DFT results

* GeTaWS7 in Pm, No. 6: r2SCAN+rVV10 average volume per atom 21.2 Å^3/atom
* Hf2Mn3Si in R-3m, No. 166: r2SCAN meta-GGA volumetric mass density 10.09 g/cc, signed distance to the hull of all other phases (positive above) 60 meV per atom, atomization energy per atom 4.91 eV/atom, electronic density of states at the Fermi level N(E_F) 0.67 per eV per atom
* Mo3N20 in I41/amd, No. 141: r2SCAN meta-GGA volumetric mass density 1.43 g/cc, signed distance to the hull of all other phases (positive above) 225 meV per atom, atomization energy per atom 4.86 eV/atom, electronic density of states at the Fermi level N(E_F) 0.09 per eV per atom
* Al2S3 in R3m, No. 160: r2SCAN+rVV10 computed band-gap energy 2.62 eV; vs expt.: Al2S3 (α, P61): band gap = 4.1 eV (300 K)
* Hf5Ti12Pd6Cu2 in I4/mmm, No. 139: DFT (PBEsol) volumetric mass density 9.03 g/cc, signed distance to the hull of all other phases (positive above) 32 meV per atom, electronic density of states at the Fermi level N(E_F) 0.72 per eV per atom
* La2FeTe4 in I4/mmm, No. 139: r2SCAN+rVV10 average volume per atom 28.9 Å^3/atom
* TiSbTe4 in P3: r2SCAN+rVV10 volumetric mass density 6.12 g/cc, signed distance to the hull of all other phases (positive above) 34 meV per atom, atomization energy per atom 3.39 eV/atom, electronic density of states at the Fermi level N(E_F) 0.26 per eV per atom
* La2HfO5 in P21/c, No. 14, (010) face: r2SCAN meta-GGA specific surface energy 1.08 J/m^2
* tetragonal Mn3Ge: r2SCAN meta-GGA ΔH_f -0.15 eV/atom
* Sm4EuNi3C in P21/m, No. 11: r2SCAN meta-GGA average volume per atom 22.7 Å^3/atom
* ZnSnS in Pmm2, No. 25: r2SCAN+rVV10 computed band-gap energy 0.00 eV
* NaTlBr2F2 in R-3m, No. 166: r2SCAN meta-GGA average volume per atom 20.9 Å^3/atom